We ran DD-PBE0 on HSE06 geometries on the V(O)–Si(Hf) pair in HfSiO4 (space group I41/amd, no. 141) (charge +1, spin 1/2, about Cs symmetry, nucleus: O with 1 Si at 1.63 Å and 2 Hf at 2.09 to 2.31 Å, 3.27 Å from the atom with the most spin, mean of 2 alike) (remark: this charge is never the stable one; the sign means little, as η is near 1) and found that its quadrupole coupling eQVzz/h of ¹⁷O is -2.93 MHz.
We ran GGA-PBEsol on the band of the antisymmetric deformation of GeH3 bonded to Ge (4 modes per cell) at the reacting site after the step Ge2H6(g) → GeH3* + GeH3* (at the two atoms of one dimer (bare Ge and bare Ge)) on Ge(001)-(2×1):H surface (termination intact outside the sites involved) (slab model with a cell area of 2.6 nm²) (remark: the product may have lower forms) and found that its harmonic wavenumber (intensity-weighted mean) is 840 cm-1.
We ran HSE06-D3//r2SCAN+rVV10 on CO adsorbed on AlN(0001), with OH on three in four of the top Al atoms and H2O on the rest (coverage 1.00 per nm², intact) (remark: not checked against measurements; the slab has an unscreened polarization field; the surface is metastable, as it has a lower form) and found that its adsorption energy (negative if bound) is -0.18 eV.
We ran HSE06 on B on C's site next to Si on C's site in C (space group Fd-3m) (charge 0, spin 1/2, about C3v symmetry, nucleus: C with 4 C at 1.53 to 1.55 Å, 2.31 Å from the atom with the most spin, mean of 3 alike) and found that its isotropic ¹³C hyperfine coupling a is 24.5 MHz, its axial ¹³C hyperfine coupling b (A∥ = a + 2b) is 5.92 MHz, its net spin on the atom (in its Voronoi cell) is 0.043 electrons, its net s spin on the atom (in its PAW sphere) is 0.004 electrons and its net p spin on the atom (in its PAW sphere) is 0.028 electrons.
We ran PBEsol on rescaled r2SCAN geometries on cleavage on the (11-20) plane of Ti (space group P63/mmc) (cut between atomic planes 1.47 Å apart) (remark: not checked against measurements; may be of another magnetic state; in r2SCAN the structure is unstable, or nearly so, even before it's strained) and found that its peak traction (in rigid separation, estimated at r2SCAN's peak opening) is 20.7 GPa.
When an O atom (neighbours Zn at 1.91 Å (which has 4 O), In at 2.13 Å (6 O), In at 2.21 Å (5 O), In at 2.50 Å (6 O)) in amorphous indium gallium zinc oxide with an atomic ratio of In:Ga:Zn = 10:1:1 (undefected host, quenched structure no. 7, broadening width 1 eV, energies corrected to reproduce the experimental peak in ZnO) is calculated with r2SCAN with half a core hole (remark: not checked against measurements; a learned potential made the glass), the peak cross-section of the O K-edge absorption (1st of 2 peaks) is 1.03 Mb and the peak cross-section of the O K-edge absorption (2nd of 2 peaks) is 0.90 Mb.
We ran r2SCAN+rVV10 on Pca2₁ Hf0.5Zr0.5O2 with 12.5% Ce on the cation sites (film constrained in plane to the (001) net of the polar phase, biaxially strained by -2%, own lowest-energy orientation, alloy modeled by one Hf14Zr14Ce4O64 SQS) and found that its effective coordination number of O is 3.4 and its mean bond length of O is 2.150 Å.
We ran HISS on a C dangling bond (backed by three C, a C on a Si site of the top layer) with added O near the interface of SiO2 on the polar faces of 4H-SiC (model 4) (1.1 Å deep in 4H-SiC, interface 1, Si-face (0001) 4H-SiC/SiO2) (remark: one site in one model; a lower structure may be missing; the passivant also bonds to other atoms; the defect moves or rebonds away from this site; the same calculation in HSE06 missed its lab check) and found that its transition level above valence band of 4H-SiC (+1/0) is 1.40 eV.
When Mg diffusion along the Σ5(310)[001] symmetric tilt GB in bcc Mo is calculated with r²SCAN (remark: this method missed its lab check), the migration barrier of the pair of substitutional Mg and a vacancy on Mo sites (along [001]) is 2.18 eV and the migration barrier of the pair of substitutional Mg and a vacancy on Mo sites (along [1-30]) is 2.28 eV.
We ran HSE06 on r2SCAN geometries on the V_Ga defect at the 30° Shockley partial with Ga core in GaSb (space group F-43m, no. 216) (Burgers vector 1/6⟨112⟩, line along ⟨110⟩, glide plane (111), core structure: glide set, with its core atoms paired along the line, one defect per 17.3 Å of line) (remark: the same calculation in r2SCAN missed its lab check in Si; includes the potential of a charged line, which depends on the cell; an electronic state is unsure) and found that its binding energy to the dislocation (positive if they attract, Fermi level at mid-gap, charge -1 at the core and -3 in the bulk) is 1.10 eV and its binding energy to the dislocation (positive if they attract, charge -1) is 1.29 eV.
We ran HISS + one-dimensional multiphonon theory with HSE06 coupling on the Ga(i)–P(N) pair in α-GaN (N↑ − N↓ equivalent to 0 μB at q = +3 and 1 μB at q = +2, higher-lying local minimum at q = +3) (remark: one charge is never the lowest (negative U); the repulsion is overstated; depends on where the coupling is taken; such values missed their lab check badly, and real capture can be far faster) and found that its direct multiphonon capture cross-section at 300 K (hole capture at charge +2) is 1.7e-24 cm².
We ran r²SCAN on dissolved Sb in Mo2C (space group Pbcn) (rich limits set by the pure elements or spontaneous vacancies, ignoring other compounds) (remark: not checked against measurements) and found that its equilibrium activation energy of diffusion as an interstitial, from its most stable site (Mo-rich) is 4.34 eV and its equilibrium activation energy of diffusion as an interstitial, from its most stable site (C-rich) is 4.59 eV.
We ran PBEsol on rescaled r2SCAN geometries on a freestanding 1.79 nm (100) film of TaC (space group Fm-3m, no. 225) (number of atomic layers N = 8) and found that its density of states at the Fermi level is 0.336 states/(eV atom).
We ran HSE06 on r2SCAN+rVV10 geometries on polar orthorhombic (Pca21) HfO2 with Sc on 9.38% of the cation sites and V on 9.38% of the cation sites (no applied stress, one SQS realization with cell contents Hf26Sc3V3O64) (remark: not checked against measurements) and found that its calculated band gap (counting any defect levels) is 2.98 eV.
When the etch step (*O)3Si(OH) + HF(g) → (*O)2SiF(OH) + *OH (HF breaking the Si-O back bond, with a neighbouring group of the surface as the proton's relay) on α-quartz SiO2(10-10) with 7.6 vicinal silanols per nm² (1.31 nm² cell) is calculated with HSE06-D3(BJ)//r2SCAN+rVV10 (remark: r2SCAN+rVV10 missed its lab check on barriers), the activation barrier (from the adsorbed state) is 2.27 eV, the transition-state energy (relative to the separated reactants) is 1.63 eV and the reverse barrier is 1.70 eV.
When Ir interstitial in a-Sc2O3 (in charge state +2, E_F = (E_VBM + E_CBM)/2, averaged over the most favourable site per cell) is calculated with DD-PBE0 on r2SCAN geometries (remark: not checked against measurements; a learned potential made the glass), the solution energy (against a free Ir atom) is -3.72 eV.
When a Si(i) center in c-BN (lowest-energy structure on the migration pathway) is calculated with GGA-PBEsol (remark: a rival form or path lies close; not checked against measurements), the relaxation volume (charge +2, Fermi level at the valence band top) is 18.3 Å³ and the relaxation volume (charge +2, Fermi level at the conduction band bottom) is 19.2 Å³.
We ran a mean-field microkinetic model on optB88-vdW//rev-vdW-DF2 (worse than guessing on published processes) on thermal ALD of Pt on Pt(111) from Pt(MeCp)(CH3)3, then NH3 (doses: 10 Pa for 2 s then 100 Pa for 10 s, with 5 s purges) (remark: this model missed its lab check; the model has no sink for the precursor's carbon, so any that stays limits growth; no growth of Pt, with solid C favoured; that may be false, as this functional puts deposition too far uphill) and found that its net Pt growth per cycle (100 °C) is 0.0090 atoms/nm², its net Pt growth per cycle (200 °C) is 0.00 atoms/nm² and its net Pt growth per cycle (300 °C) is 0.041 atoms/nm².
We ran r2SCAN on HSE06 geometries on Al on Sn's site next to In on Sn's site in rutile SnO2 (space group P42/mnm) (charge -1, spin 1/2, about Cs symmetry, nucleus: O with 1 Al at 1.95 Å and 2 Sn at 2.05 to 2.06 Å, 2.68 Å from the atom with the most spin, mean of 2 alike) (remark: in a test radical the isotropic part was over 25% off the all-electron value) and found that its isotropic ¹⁷O hyperfine coupling a is -6.55 MHz and its axial ¹⁷O hyperfine coupling b (A∥ = a + 2b) is -8.39 MHz.
We ran r2SCAN on r2SCAN+rVV10 geometries on a surface N atom (bonded to 2 Si, and to Si of the adsorbate; 0.2 Å below the adsorbate-free surface's top heavy atom; N-Si 1.73 to 1.74 Å, N-adsorbate Si 1.76 Å) beside reacted Si2H6 (split into SiH2 (on N and Si), H (on Si) and SiH3 (on N and Si)) on bare (0001)-oriented β-Si3N4 surface (coverage = 0.67/nm2) (remark: the surface is metastable, as it has a lower form; other products may be lower) and found that its Bader charge of N (ground state) is -2.30 e and its Bader charge of N (with the core hole, counting its charge) is -1.72 e.
We ran rev-vdW-DF2 on NH3 on CO/Rh(111) at a precoverage of 9.9 CO/nm² (periodic surface cell of 1.01 square nanometres) and found that its net Bader charge on the adsorbate is 0.28 e, its work function change on adsorption is -0.42 eV and its highest harmonic wavenumber of the adsorbate is 3381 cm-1.
We ran RPBE at r2SCAN's lattice on the Si(Y)–F(O) pair in cubic Y2O3 (charge +2, C1 symmetry, local vibrational mode: the 3rd highest of 4, mainly a stretch of O-Si) (remark: its lab check passed, but had no case like this) and found that its harmonic wavenumber is 738 cm-1.
When a single Rh adatom on Pd(111) is calculated with GGA-PBEsol (remark: the same calculation in r2SCAN+rVV10 missed its lab check on barriers), the hopping diffusion barrier in the easiest direction is 0.100 eV.
We ran r2SCAN on HSE06 geometries on a Pb(Hf) center in monoclinic HfO2 (space group P21/c, no. 14) (charge +1, spin 1/2, about C1 symmetry, nucleus: O with 3 Hf at 2.05 to 2.13 Å, 2.66 Å from the atom with the most spin) (remark: the sign means little, as η is near 1) and found that its quadrupole coupling eQVzz/h of ¹⁷O is 0.77 MHz.
When thermal ALD of RuAl on Al/Ru-terminated RuAl(110) from RuO4, then AlH3(N(CH3)3) (doses: 10 Pa for 2 s then 100 Pa for 10 s, with 5 s purges) is calculated with a mean-field microkinetic model on r2SCAN+rVV10//rev-vdW-DF2 (worse than guessing on published processes) (remark: this model missed its lab check; saturation is unsure, as dense layers rebuild the surface; the slab's lower magnetic state isn't used; the cycles deposit an excess of the co-reactant's metal, off the film's composition; the amount may depend on the film's assumed reach; the co-reactant alone keeps depositing its own metal), the net Al growth per cycle (400 °C) is 1.1e+07 atoms/nm² and the net Ru growth per cycle (400 °C) is 6.4 atoms/nm².
When layered hexagonal (held flat) AlN with Mg on 16.7% of the cation sites and Ti on 16.7% of the cation sites (clamped to the wurtzite phase's (0001) plane at +2% biaxial strain, one quasi-random Al32Mg8Ti8N48 cell) is calculated with GGA-PBEsol (remark: not checked against measurements), the energy relative to the wurtzite film is 96.2 meV per formula unit.
We ran r²SCAN on I trapped at a vacancy of N in TiAlN2 (space group I41/amd) (I next to 3 Al and 3 Ti and 10 N) and found that its shortest I-Al distance is 2.35 Å, its shortest I-Ti distance is 2.41 Å, its shortest I-N distance is 2.86 Å and its distance of I from the nearest ideal N site (a vacated one) is 0.02 Å.
When the reaction H(g) → H(surface) on H adsorbed on clean NbN(100), coverage 15.5 nm⁻² (in-plane supercell area: 0.78 nm2) is calculated with r2SCAN+rVV10 (remark: not checked against measurements; a rebuilt layer, which a real surface needn't reach), the mean reaction energy (from zero up to this coverage) is -2.48 eV.
When an O atom (bonded to 1 Ga and 3 Zn; 3.60 Å from the defect) at interstitial H (charge +1; as a hydroxyl; nearest metals Zn at 2.3 Å, Ga at 2.5 Å, Ga at 2.6 Å, Zn at 2.7 Å and Ga at 3.1 Å) in amorphous indium gallium zinc oxide with an atomic ratio of In:Ga:Zn = 1:3:6 is calculated with LAK on r2SCAN geometries (remark: such values missed their lab check; a learned potential made the glass), the quadrupole coupling C_Q of ¹⁷O is -2.00 MHz.
We ran ωB97M-V//ωB97X-D3(BJ) on the gas-phase dissociation MnCp(CO)(NCMe)⁺ → MnCp(NCMe) + CO⁺ (NCMe: acetonitrile) (remark: not checked against measurements; a ground state's spin is unsure) and found that its dissociation energy at 0 K is 9.26 eV.
We ran HSE06 on r2SCAN geometries on an O atom (bonded to 2 Ga and 1 Zn; 3.72 Å from the defect) at interstitial H (charge +1; as a hydroxyl; nearest metals Ga at 2.4 Å, Zn at 2.6 Å, In at 3.0 Å, Ga at 3.1 Å and Zn at 3.3 Å) in amorphous In-Ga-Zn oxide (In:Ga:Zn = 1:3:2) (remark: such values missed their lab check; a learned potential made the glass) and found that its quadrupole coupling C_Q of ¹⁷O is 4.10 MHz.
When the recoil ejection of TiF from the surface of (100) surface of TiN, initially bare, with 16.8 fluorine atoms added per square nanometer (whole TiF group kicked along the outward surface normal, 5 Ti–N bonds to the surface, group's Ti atom 1.80 Å below the topmost atom, 0.71 nm² cell, 0 K) is calculated with r2SCAN+rVV10 on r2SCAN geometries (remark: not checked against measurements), the frozen-atom removal energy (to take neutral TiF far away with every atom frozen) is 8.91 eV.